According to r2SCAN, Hf3IrC in Cmcm has an ε_2^inter(3 eV) of 12 and an ε_2^inter(5 eV) of 10.